Calculated properties

## tetragonal PoSSeTeZn4 (space group I-4, No. 82)
PET-MAD-S 1.6 (machine-learned potential) results
S-wave velocity of the polycrystalline material: 2.088 km/s
θ$_{D}$ from elastic constants: 236.2 K

## PtCu$_{2}$Ni$_{4}$ (space group #2)
PET-OMat-S (machine-learned potential) results
S-wave velocity of the polycrystalline material: 2.517 km/s
θ$_{D}$ from elastic constants: 369.2 K

## Sr$_{4}$AgAu$_{3}$Bi$_{4}$ (space group #215)
AM05 results
S-wave velocity of the polycrystalline material: 1.612 km/s
θ$_{D}$ from elastic constants: 172.9 K

## MgIn2Ru3Co6C3 (space group C2/m)
PET-OMat-S (machine-learned potential) results
S-wave velocity of the polycrystalline material: 3.588 km/s
θ$_{D}$ from elastic constants: 518.6 K

## Ni$_{9}$Pb$_{2}$Ge (space group #164)
PET-OMat-S (machine-learned potential) results
S-wave velocity of the polycrystalline material: 2.350 km/s
θ$_{D}$ from elastic constants: 333.7 K

## Nb$_{4}$CoIr$_{3}$Pb$_{4}$ (space group #215)
HISS results
S-wave velocity of the polycrystalline material: 2.353 km/s
θ$_{D}$ from elastic constants: 291.1 K

## Ba$_{2}$VSeS$_{3}$ (space group #4)
PET-OMat-S (machine-learned potential) results
S-wave velocity of the polycrystalline material: 1.691 km/s
θ$_{D}$ from elastic constants: 182.3 K

## Zn$_{3}$TlInSe$_{6}$ (space group #146)
DFT-PBEsol results
S-wave velocity of the polycrystalline material: 1.863 km/s
θ$_{D}$ from elastic constants: 211.2 K

## Sr$_{2}$Ag$_{2}$ZrSe$_{2}$S$_{3}$ (space group #12)
SevenNet-0+D3(BJ) (machine-learned potential) results
S-wave velocity of the polycrystalline material: 1.986 km/s
θ$_{D}$ from elastic constants: 233.8 K

## LaSc$_{3}$Lu$_{4}$S$_{12}$ (space group #6)
PET-OMAD-S (machine-learned potential) results
S-wave velocity of the polycrystalline material: 2.133 km/s
θ$_{D}$ from elastic constants: 256.8 K

## MgBe$_{7}$C$_{4}$ (space group #215)
DFT-HSE06 results
S-wave velocity of the polycrystalline material: 7.813 km/s
θ$_{D}$ from elastic constants: 1311 K

## Pd$_{5}$PtB$_{4}$ (space group #5)
DFT-r2SCAN results
S-wave velocity of the polycrystalline material: 2.443 km/s
θ$_{D}$ from elastic constants: 356.6 K

## Sc$_{2}$ZrTi$_{3}$Nb$_{2}$C$_{8}$ (space group #12)
PET-OMAD-S (machine-learned potential) results
S-wave velocity of the polycrystalline material: 5.247 km/s
θ$_{D}$ from elastic constants: 777.2 K

## Sc$_{4}$Si$_{3}$GeO$_{14}$ (space group #1)
rigid-ion Morse (force field) results
S-wave velocity of the polycrystalline material: 4.684 km/s
θ$_{D}$ from elastic constants: 683.0 K

## LaScLu$_{2}$S$_{6}$ (space group #31)
PET-OMAD-S (machine-learned potential) results
S-wave velocity of the polycrystalline material: 2.161 km/s
θ$_{D}$ from elastic constants: 256.4 K

## Ir4Bi3AsS4 (space group R3)
PET-OMAD-S (machine-learned potential) results
S-wave velocity of the polycrystalline material: 2.665 km/s
θ$_{D}$ from elastic constants: 333.6 K

## Fr$_{8}$Pd$_{4}$SbAs$_{3}$ (space group #44)
PET-MAD-S 1.6 (machine-learned potential) results
S-wave velocity of the polycrystalline material: 0.936 km/s
θ$_{D}$ from elastic constants: 93.91 K

## La$_{2}$Pd$_{2}$ZnSn (space group #26)
PET-MAD-S 1.6 (machine-learned potential) results
S-wave velocity of the polycrystalline material: 1.469 km/s
θ$_{D}$ from elastic constants: 172.6 K

## CaCo$_{4}$In$_{6}$ (space group #121)
DFT-PBEsol results
S-wave velocity of the polycrystalline material: 2.211 km/s
θ$_{D}$ from elastic constants: 276.4 K

## Na$_{2}$LaSbTe$_{2}$S$_{2}$ (space group #10)
HSEsol results
S-wave velocity of the polycrystalline material: 2.171 km/s
θ$_{D}$ from elastic constants: 234.9 K

## Ru$_{6}$Co$_{6}$CuNi$_{3}$ (space group #42)
PET-OMat-S (machine-learned potential) results
S-wave velocity of the polycrystalline material: 3.082 km/s
θ$_{D}$ from elastic constants: 445.6 K

## Ti$_{8}$V$_{3}$CrIr$_{4}$ (space group #221)
MACE-MPA-0 (machine-learned potential) results
S-wave velocity of the polycrystalline material: 2.986 km/s
θ$_{D}$ from elastic constants: 406.4 K

## Zn$_{7}$S$_{3}$TeSe$_{3}$ (space group #8)
MACE-MPA-0 (machine-learned potential) results
S-wave velocity of the polycrystalline material: 2.354 km/s
θ$_{D}$ from elastic constants: 275.5 K

## orthorhombic RbK3Na2Li2Te4 (space group Fmm2)
PET-OMat-S (machine-learned potential) results
S-wave velocity of the polycrystalline material: 1.734 km/s
θ$_{D}$ from elastic constants: 177.3 K

## CaNi$_{3}$PdGa$_{6}$ (space group #38)
PET-OMat-S (machine-learned potential) results
S-wave velocity of the polycrystalline material: 2.145 km/s
θ$_{D}$ from elastic constants: 286.8 K

## K$_{4}$Si$_{2}$As$_{3}$P (space group #8)
DFT-r2SCAN results
S-wave velocity of the polycrystalline material: 2.169 km/s
θ$_{D}$ from elastic constants: 234.1 K

## Zn$_{8}$S$_{6}$TeSe (space group #6)
SevenNet-0 (machine-learned potential) results
S-wave velocity of the polycrystalline material: 2.335 km/s
θ$_{D}$ from elastic constants: 279.6 K

## Mn$_{3}$Co$_{7}$ (space group #123)
DFT-PBEsol results
remark: not the ground state; doubtful
S-wave velocity of the polycrystalline material: 3.975 km/s
θ$_{D}$ from elastic constants: 606.8 K

## CdZnHg$_{2}$Se$_{3}$Te (space group #8)
DFT-PBEsol results
S-wave velocity of the polycrystalline material: 1.533 km/s
θ$_{D}$ from elastic constants: 168.3 K

## Ba$_{2}$VSe$_{3}$S (space group #4)
PET-OMat-S (machine-learned potential) results
S-wave velocity of the polycrystalline material: 1.666 km/s
θ$_{D}$ from elastic constants: 176.2 K

## In4PAsSb2 (space group Amm2)
PET-OMat-S (machine-learned potential) results
S-wave velocity of the polycrystalline material: 2.040 km/s
θ$_{D}$ from elastic constants: 212.8 K

## ordered Zn$_{0.75}$Hg$_{0.25}$Se (space group #8)
DFT-r2SCAN results
S-wave velocity of the polycrystalline material: 1.972 km/s
θ$_{D}$ from elastic constants: 227.1 K